compound	space group	theory	result
CeSbBr6	C2/m	r2SCAN+rVV10 shifted to the HSE06 gap	direct-transition absorption onset at α = 1 × 10⁴ cm⁻¹ 4.59 eV; theoretical E_onset − E_g 1.41 eV; direct-transition absorption onset at α = 10 × 10⁴ cm⁻¹ 5.09 eV; α_direct at λ = 589 nm 0.00 per μm; ideal solar cell efficiency for a 0.5 μm thick absorber with direct absorption only 0.1 %
Ba8GaSn2	C2/m	DFT-r2SCAN	elastic constant C11 27.7 GPa; elastic constant C12 11.9 GPa; elastic constant C13 9.0 GPa; elastic constant C22 34.1 GPa; elastic constant C23 11.3 GPa; elastic constant C33 23.8 GPa
C3H2F3N	P2_12_12_1	r2SCAN+rVV10	mean C Bader volume 9.3 Å^3; mean H Bader volume 5.7 Å^3; mean N Bader volume 17.5 Å^3; mean F Bader volume 15.1 Å^3
ScSe	Cmcm	r2SCAN+rVV10	volume-normalized absorption cross section of a small nanosphere in water (400–700 nm) 23 μm²/μm³; volume-normalized absorption cross section of a small nanosphere in water (700–1350 nm) 8.1 μm²/μm³
Tl5Nb2S4Br9	Immm	r2SCAN+rVV10	VB1–VB2 splitting 0.64 eV
Hf2Co5GaB2	P4/mbm	DFT-r2SCAN	B_0 216 GPa
Sc2Ir3Si4	Cmce	DFT-r2SCAN	minimum iridium–silicon bond distance d_min 2.40 Å; minimum scandium–silicon bond distance d_min 2.83 Å
V3BO6	Pnma	r2SCAN+U	N_V (300 K) 2e+20 cm^-3; ΔE to next VB (same spin) 0.00 eV; absolute energy difference between the majority- and minority-spin VBMs 2.78 eV